Computed values

We ran HSE06 on r²SCAN+rVV10 geometries on non-polar orthorhombic (Pbcn) Hf0.5Zr0.5O2 with Sb on 6.25% of the cation sites and compensating vacancies on 1.56% of the O sites (stress-free, one quasi-random Hf15Zr15Sb2O63 cell) (remark: not checked against measurements) and found that its calculated band gap (counting any defect levels) is 3.13 eV.
When wurtzite GaN with Mg on 8.33% of the cation sites and Zr on 8.33% of the cation sites ((0001) film at 0% biaxial strain, one quasi-random Ga40Mg4Zr4N48 cell) is calculated with r²SCAN (remark: the same calculation in HSE06 missed its lab check), the calculated band gap (counting any defect levels) is 2.29 eV.
When tetragonal (P42/nmc) Hf0.5Zr0.5O2 with Al on 12.5% of the cation sites and F on 6.25% of the anion sites (stress-free, one quasi-random Hf14Zr14Al4O60F4 cell) is calculated with HSE (remark: not checked against measurements; the tetragonal cell is distorted, and is tetragonal only on average), the calculated band gap (counting any defect levels) is 5.86 eV.
When Hf0.5Zr0.5O2:Zn (Pca2₁, 3.12% cation-site substitution, 1.56% of O sites vacant for charge balance) (stress-free, single Zr16Hf15ZnO63 special quasirandom structure, collective polarization reversal through the nonpolar tetragonal intermediate) is calculated with HSE06 on r²SCAN+rVV10 geometries, the calculated band gap (at the transition state) is 5.47 eV.
When ZB GaN containing 12.5% zinc and 4.17% molybdenum (cation basis) (unstressed, disorder represented by a single Ga40Zn6Mo2N48 quasirandom cell) is calculated with HSE06 on r²SCAN+rVV10 geometries (remark: this method missed its lab check), the calculated band gap (counting any defect levels) is 1.33 eV.
When Zr-doped Sr2TiO4 (Ruddlesden-Popper phase, 2 Ti replaced per 4 formula units) (stress-free P21/c cell, most stable atomic arrangement found) is calculated with HSE06 on r²SCAN+rVV10 geometries (remark: not checked against measurements), the calculated band gap is 4.12 eV.
We ran HSE06 on r²SCAN+rVV10 geometries on HfO2:Si (polar orthorhombic, Pca2_1) with Si on 3.12% of cation sites and 1.56% of O sites vacant, the vacancies uncompensated (σ = 0, Hf31SiO63 SQS (one configuration), lowest path found for P reversal of 32 f.u., no constraint on the path) (remark: the saddle is unconfirmed) and found that its calculated band gap (at the transition state) is 2.74 eV.
When a 5-layer stack of WSe2 in AbA CaC AbA CaC AcA stacking (site order: bottom to top, uppercase = anion) is calculated with rev-vdW-DF2 with spin-orbit coupling (remark: not checked against measurements), the calculated band gap is 0.91 eV.
We ran r²SCAN+rVV10 on charge-compensated Ca-doped tetragonal HfO2 (P42/nmc) with Ca on 6.25% of cation sites and vacancies on 3.12% of O sites (in-plane cell vectors of the polar phase's (111) plane scaled by 0% biaxial strain, own orientation of lowest energy, one special quasi-random Hf30Ca2O62 cell) (remark: not checked against measurements; the tetragonal cell is distorted, and is tetragonal only on average) and found that its calculated band gap (counting any defect levels) is 4.64 eV.
We ran HSE06 on r²SCAN+rVV10 geometries on charge-compensated Gd-doped tetragonal HfO2 (P42/nmc) with Gd on 6.25% of cation sites and vacancies on 1.56% of O sites (in-plane cell vectors of the polar phase's (001) plane scaled by 0% biaxial strain, own orientation of lowest energy, one special quasi-random Hf30Gd2O63 cell) (remark: not checked against measurements; the tetragonal cell is distorted, and is tetragonal only on average; 4f levels left out) and found that its calculated band gap (counting any defect levels) is 5.97 eV.
We ran r²SCAN on antipolar orthorhombic (Pbca) ZrO2 with Mg on 3.12% of the cation sites and compensating vacancies on 1.56% of the O sites (clamped to the polar phase's (001) plane at 0% biaxial strain, in its own lowest orientation, one quasi-random Zr31MgO63 cell) (remark: not checked against measurements) and found that its calculated band gap (counting any defect levels) is 4.14 eV.
When Hf0.5Zr0.5O2:Ga (Pca2₁, 6.25% cation-site substitution, 1.56% of O sites vacant for charge balance) ((111) film, equibiaxial strain +1%, one SQS realization, cell contents Hf15Zr15Ga2O63) is calculated with HSE06 on r²SCAN+rVV10 geometries (remark: not checked against measurements), the calculated band gap (counting any defect levels) is 5.09 eV.
When the 180° DW on (31-40) in wurtzite-type ZnO (kinked IDB*, kink spacing 3½ cells, migrating by kink motion, -1% biaxial strain perpendicular to the polar axis) is calculated with r²SCAN+rVV10 (remark: not checked against measurements; small changes of the gap are unreliable), the calculated band gap (of a single domain, on the supercell's k-mesh) is 1.20 eV, the calculated band gap (with the walls, on the supercell's k-mesh) is 1.19 eV, the valence band maximum referenced to the monodomain VBM is 0.04 eV and the conduction-band edge shift relative to a single domain is 0.03 eV.
When layered hexagonal Al0.67Sc0.33N doped with 8.33 cat% La, held flat (epitaxially strained to the (0001) plane of the wurtzite phase at +2% biaxial strain, single Al28Sc16La4N48 SQS) is calculated with GGA-PBEsol (remark: the same calculation in HSE06 missed its lab check), the calculated band gap (counting any defect levels) is 1.08 eV.
We ran HSE06 on r²SCAN+rVV10 geometries on TiO2 (rutile) ((101)-oriented film strained by 50% of its lattice mismatch with IrO2, P21/c phase) (remark: not checked against measurements) and found that its calculated band gap is 3.43 eV.
We ran HSE06 on r²SCAN+rVV10 geometries on zinc-blende-type GaN alloyed with Y at a cation fraction of 25% (unstressed, disorder represented by a single Ga36Y12N48 quasirandom cell) (remark: this method missed its lab check) and found that its calculated band gap (counting any defect levels) is 2.99 eV.